{"compound": "hexagonal Co3N", "space_group": "P6322", "method": "PBEsol+DMFT", "largest lasting moment of a d shell in the paramagnet [μB]": 0.508, "largest instantaneous moment of a d shell [μB]": 1.554}